* KCr5Se8 (C2/m): r2SCAN fit to orders magnon bandwidth from energy mapping 74 meV, θCW (fit to energies of magnetic configurations) 244 K, spin-wave stiffness constant from a fit to the energies of magnetic configurations 71 meV Å²
* TlPdCrF6 (F-43m): r2SCAN+U fit to orders magnon bandwidth from energy mapping 109 meV, θCW (fit to energies of magnetic configurations) 201 K, spin-wave stiffness constant from a fit to the energies of magnetic configurations 88 meV Å²
* Rb2Fe4O7 (P-31m): r2SCAN+U fit to orders magnon bandwidth from energy mapping 117 meV, θCW (fit to energies of magnetic configurations) -1091 K, magnon speed from a fit to the energies of magnetic configurations 29.5 km s⁻¹, T_N^MF (total-energy mapping) 1019 K
* cubic perovskite KMnF3 (Pm-3m): r2SCAN+U fit to orders magnon bandwidth from energy mapping 13 meV, θCW (fit to energies of magnetic configurations) -134 K, magnon speed from a fit to the energies of magnetic configurations 4.7 km s⁻¹, T_N^MF (total-energy mapping) 123 K; vs expt.: Curie-Weiss temperature -158 K (single crystal, Curie-Weiss fit above 200 K, magnetic susceptibility)
* CdCl2-type CoCl2 (R-3m): r2SCAN+rVV10 fit to orders magnon bandwidth from energy mapping 18 meV, θCW (fit to energies of magnetic configurations) 51 K, magnon speed from a fit to the energies of magnetic configurations 1.0 km s⁻¹; vs expt.: Curie-Weiss temperature 38.1 K (CdCl2 type, magnetic susceptibility)
* MnSeO4 (Cmcm): r2SCAN+U fit to orders magnon bandwidth from energy mapping 5 meV, θCW (fit to energies of magnetic configurations) -50 K, magnon speed from a fit to the energies of magnetic configurations 2.5 km s⁻¹, T_N^MF (total-energy mapping) 34 K
* RbNiBr3 (Pm-3m): r2SCAN+rVV10 fit to orders magnon bandwidth from energy mapping 229 meV, θCW (fit to energies of magnetic configurations) -1167 K, magnon speed from a fit to the energies of magnetic configurations 101.0 km s⁻¹; vs expt.: RbNiBr3 (P63/mmc): Curie-Weiss temperature -155 K
* K2Ni2CoF9 (P4/nmm): r2SCAN+U fit to orders magnon bandwidth from energy mapping 119 meV, θCW (fit to energies of magnetic configurations) -409 K, magnon speed from a fit to the energies of magnetic configurations 19.1 km s⁻¹, T_N^MF (total-energy mapping) 441 K
* CsCrBrCl2 (I4/mcm): r2SCAN+U+rVV10 fit to orders magnon bandwidth from energy mapping 86 meV, θCW (fit to energies of magnetic configurations) 323 K, spin-wave stiffness constant from a fit to the energies of magnetic configurations 166 meV Å²
* Sr2CrO4Cl (Pbcm): r2SCAN+U fit to orders magnon bandwidth from energy mapping 3 meV, θCW (fit to energies of magnetic configurations) 3 K, spin-wave stiffness constant from a fit to the energies of magnetic configurations 10 meV Å²
* NaVF3 (R-3c): r2SCAN+U+rVV10 fit to orders magnon bandwidth from energy mapping 6 meV, θCW (fit to energies of magnetic configurations) -34 K, magnon speed from a fit to the energies of magnetic configurations 2.2 km s⁻¹; vs expt.: NaVF3 (distorted perovskite, Pnma): Curie-Weiss temperature -52.5 K (magnetic susceptibility)
* CsNiI3 (Pm-3m): r2SCAN+rVV10 fit to orders magnon bandwidth from energy mapping 249 meV, θCW (fit to energies of magnetic configurations) -1264 K, magnon speed from a fit to the energies of magnetic configurations 118.4 km s⁻¹; vs expt.: CsNiI3 (P63/mmc): Curie-Weiss temperature -250 K (Curie-Weiss fit above 190 K, magnetic susceptibility)